## monoclinic La2OSe2 (space group P2_1/c, No. 14), (100) surface
r2SCAN+rVV10 results
E_surf: 0.8 J m-2

## stannite CuZn2GaSe4 (space group I-42m)
ensemble Monte Carlo (on r2SCAN's valleys corrected by HSE06) results
drop in electron drift velocity from its peak to its value at twice the peak field: 29 %
maximum of the electron velocity–field curve: 1.71 10⁷ cm/s
field required for 90% of maximum electron velocity: 15 kV/cm
electron mobility parallel to the electric field (Monte Carlo): 1300 cm²/(V s)
field E_peak of maximum electron drift velocity: 19 kV/cm
average energy per electron in an electric field of 100 kV/cm: 0.762 eV

## Hg4CdSe5 (space group I-4m2)
HSEsol results
theoretical VBM–CBM gap: 0.0 eV

## rhombohedral LaKSe2 (space group R-3m, No. 166)
r2SCAN results
bulk modulus K: 35 GPa

## monoclinic CrGaO3 (space group C2/c, No. 15)
r2SCAN+U results
bulk modulus K: 159 GPa

## hexagonal Ga3CuSr2 (space group P6/mmm, No. 191)
r2SCAN results
shear modulus: 22.3 GPa
E: 58 GPa

## trigonal ZnMgSeS (space group P3m1, No. 156)
strained cells' levels (r2SCAN, without spin-orbit coupling) results
deformation potential constant for holes: 2.5 eV

## tetragonal MnMgTe2 (space group I-42d, No. 122)
r2SCAN results
ΔEf: -0.8 eV per atom

## hexagonal RaAlBO3F2 (space group P-62c, No. 190)
r2SCAN results
volume per atom: 13 Å^3/atom

## ZnAs (space group Pbca)
an optimally tuned hybrid (PBE-based) results
optimally tuned αSR: 23.3 %
WF spread Ω for the orbital used to tune the hybrid: 4.49 Å²

## orthorhombic CuLaBaSe3 (space group Pnma, No. 62)
r2SCAN+rVV10 results
crystallographic density Dx: 5.79 g/cm^3
signed distance to the hull of all other phases (positive above): -43 meV atom⁻¹
E_coh: 4.99 eV per atom

## trigonal VMg2O3 (space group P-3m1, No. 164)
Boltzmann equation in r2SCAN results
remark: without scattering by spins
κL anisotropy (max/min) at 300 K from the r²SCAN phonon BTE: 1.32
κ_lat along the lowest-conductivity axis (T = 300 K, BTE, r²SCAN): 25.15 W/(m·K)
r2SCAN direction-averaged lattice thermal conductivity κL at 300 K: 30.51 W/(m·K)

## rhombohedral P8Te3 (space group R-3m, No. 166), (01-18) surface
r2SCAN+D4 results
E_surf: 0.1 J m-2

## rhombohedral GaPtSr2 (space group R3m, No. 160)
vdW-DF-cx results
total magnetic moment per atom: 0.0 μB per atom

## cubic Ga8As7P (space group F-43m, No. 216)
HSE06 results
ΔEf: -0.5 eV per atom

## monoclinic Al2InP3 (space group Cc, No. 9), bands: hse06, direction: fastest, kelvin: 300, field: 100, length: 50, height: 0.01
ensemble Monte Carlo (on r2SCAN's valleys corrected by HSE06, with an input set by hand) results
remark: with an input chosen by hand
maximum of the electron velocity–field curve: 1.21 10⁷ cm/s
field required for 90% of maximum electron velocity: 63 kV/cm
drop in electron drift velocity from its peak to its value at twice the peak field: 13 %
drift velocity of electrons in an electric field of 100 kV/cm: 1.21 10⁷ cm/s
average energy per electron in an electric field of 100 kV/cm: 0.165 eV
average electron transit velocity for the first 50 nm traveled in a 100 kV/cm field: 1.26 10⁷ cm/s

## orthorhombic VMg2BiO6 (space group Pnma, No. 62)
r2SCAN results
total magnetic moment per atom: 0.0 μB per atom

## monoclinic Nb5Sr4O15 (space group C2/m, No. 12)
r2SCAN results
product of bulk resistivity and electron mean free path: 21.7 10⁻¹⁶ Ω m²
best-axis resistivity scaling figure of merit ρ0 × λ: 20.8 10⁻¹⁶ Ω m²
ρλ along the worst axis: 22.7 10⁻¹⁶ Ω m²
transport spin polarisation Pt (negative for minority spin): 0.00 %

## rhombohedral Fe17Y2 (space group R-3m, No. 166)
r2SCAN results
crystallographic density Dx: 7.16 g/cm^3
signed distance to the hull of all other phases (positive above): 12 meV atom⁻¹
E_coh: 4.61 eV per atom
Fermi-level density of states: 0.49 per eV per atom
experiment: Fe17Y2 (Th2Ni17 type, P63/mmc): density 7.267 g/cm³ (X-ray density)

## trigonal Cu2Rh3Sb (space group P-3m1, No. 164)
r2SCAN results
ΔEf: -0.2 eV per atom

## Zr2NbC3 (space group P-3m1), (10-12) surface
r2SCAN results
WF: 3.6 eV

## orthorhombic ZrSrO3 (space group Cmcm, No. 63)
HSE06 results
ΔEf: -3.4 eV per atom
experiment: ZrSrO3 (Pnma): formation enthalpy -1778.2 kJ/mol (298 K)

## tetragonal AlW (space group P4/nmm, No. 129)
r2SCAN results
crystallographic density Dx: 11.44 g/cm^3
signed distance to the hull of all other phases (positive above): 28 meV atom⁻¹
E_coh: 5.91 eV per atom
Fermi-level density of states: 0.40 per eV per atom

## tetragonal Ga3Co2Mn (space group P4/mmm, No. 123)
r2SCAN results
crystallographic density Dx: 8.52 g/cm^3
signed distance to the hull of all other phases (positive above): 54 meV atom⁻¹
E_coh: 3.71 eV per atom
Fermi-level density of states: 0.44 per eV per atom